Computed values

* orthorhombic Ca1 O4 V1 Zn1 (space group Imma, No. 74): PBEsol+DMFT largest lasting moment of a d shell in the paramagnet 0.972 μB, largest instantaneous moment of a d shell 1.545 μB
* tetragonal ordered CoGa$_{0.5}$Al$_{0.5}$ (space group P4/mmm, No. 123): PBEsol+DMFT largest lasting moment of a d shell in the paramagnet 0.170 μB, largest instantaneous moment of a d shell 1.345 μB, mass enhancement of the quasiparticles 1.442
* ScNiZn4 (space group P-6m2): PBEsol+DMFT largest lasting moment of a d shell in the paramagnet 0.050 μB, largest instantaneous moment of a d shell 0.928 μB, mass enhancement of the quasiparticles 1.080
* Mo2C (space group R-3m): PBEsol+DMFT largest lasting moment of a d shell in the paramagnet 0.083 μB, largest instantaneous moment of a d shell 1.746 μB, mass enhancement of the quasiparticles 1.096
* tetragonal Co2 Fe1 N1 Pd1 (space group P4/mmm, No. 123), applied [110]–[001] shear of +2.25%: PBEsol+DMFT largest lasting moment of a d shell in the paramagnet 2.514 μB, largest instantaneous moment of a d shell 2.760 μB
* tetragonal Au5 Cr2 Ir1 (space group I4/mmm, No. 139): PBEsol+DMFT largest lasting moment of a d shell in the paramagnet 4.307 μB, largest instantaneous moment of a d shell 4.398 μB
* hexagonal Hf1 Mo2 Se2 Te4 (space group P$\bar{6}$m2, No. 187): PBEsol+DMFT largest lasting moment of a d shell in the paramagnet 0.086 μB, largest instantaneous moment of a d shell 1.792 μB, mass enhancement of the quasiparticles 1.047
* hexagonal C1 Nb1 (space group P$\bar{6}$2m, No. 189): PBEsol+DMFT largest lasting moment of a d shell in the paramagnet 0.133 μB, largest instantaneous moment of a d shell 1.665 μB, mass enhancement of the quasiparticles 1.075
* LaCo2As2 (space group Fmmm): PBEsol+DMFT largest lasting moment of a d shell in the paramagnet 0.502 μB, largest instantaneous moment of a d shell 1.443 μB, mass enhancement of the quasiparticles 1.864
* B19 VPt (space group Pmma): PBEsol+DMFT largest lasting moment of a d shell in the paramagnet 0.460 μB, largest instantaneous moment of a d shell 1.956 μB, mass enhancement of the quasiparticles 1.452
* LiNi2P2 (space group I4/mmm), +4.5% biaxial strain in the (001) plane: PBEsol+DMFT largest lasting moment of a d shell in the paramagnet 0.064 μB, largest instantaneous moment of a d shell 0.995 μB, mass enhancement of the quasiparticles 1.232
* Ni9Ga2Ge (space group P-3m1): PBEsol+DMFT largest lasting moment of a d shell in the paramagnet 0.151 μB, largest instantaneous moment of a d shell 1.011 μB, mass enhancement of the quasiparticles 1.669
* Mo, -1% axial strain in the [110] direction: PBEsol+DMFT largest lasting moment of a d shell in the paramagnet 0.028 μB, largest instantaneous moment of a d shell 1.745 μB, mass enhancement of the quasiparticles 1.102
* monoclinic Cr1 Cu1 O6 Sc2 (space group C2/m, No. 12): PBEsol+DMFT largest lasting moment of a d shell in the paramagnet 2.006 μB, largest instantaneous moment of a d shell 2.361 μB
* Ca2PtNiN (space group P4/mmm): PBEsol+DMFT largest lasting moment of a d shell in the paramagnet 0.179 μB, largest instantaneous moment of a d shell 0.958 μB, mass enhancement of the quasiparticles 1.345
* Ti2AgAl8 (space group P4/mmm): PBEsol+DMFT largest lasting moment of a d shell in the paramagnet 0.137 μB, largest instantaneous moment of a d shell 1.658 μB, mass enhancement of the quasiparticles 1.101
* PrMn2Ge2 (space group I4/mmm): PBEsol+DMFT largest lasting moment of a d shell in the paramagnet 2.297 μB, largest instantaneous moment of a d shell 2.845 μB
* Ruddlesden-Popper Sr$_3$Fe$_2$O$_6$ (space group I4/mmm, No. 139): PBEsol+DMFT (remark: not the ground state) largest lasting moment of a d shell in the paramagnet 4.626 μB, largest instantaneous moment of a d shell 4.661 μB
* tetragonal Co2 Ni5 Pt1 (space group I4/mmm, No. 139): PBEsol+DMFT largest lasting moment of a d shell in the paramagnet 1.429 μB, largest instantaneous moment of a d shell 1.814 μB, mass enhancement of the quasiparticles 2.997
* cubic Nb3 W1 (space group Pm$\bar{3}$n, No. 223): PBEsol+DMFT largest lasting moment of a d shell in the paramagnet 0.085 μB, largest instantaneous moment of a d shell 1.728 μB, mass enhancement of the quasiparticles 1.072
* MnP-type NiSi (space group Pnma): PBEsol+DMFT largest lasting moment of a d shell in the paramagnet 0.020 μB, largest instantaneous moment of a d shell 0.973 μB, mass enhancement of the quasiparticles 1.105
* monoclinic Pt1 S2 Se2 Ti1 (space group C2/m, No. 12): PBEsol+DMFT largest lasting moment of a d shell in the paramagnet 0.000 μB, largest instantaneous moment of a d shell 1.437 μB
* tetragonal Fe1 Ga1 Rh2 (space group P4/mmm, No. 123): PBEsol+DMFT largest lasting moment of a d shell in the paramagnet 2.889 μB, largest instantaneous moment of a d shell 3.034 μB
* SrNbP2O8 (space group C2/m): PBEsol+DMFT largest lasting moment of a d shell in the paramagnet 0.936 μB, largest instantaneous moment of a d shell 1.493 μB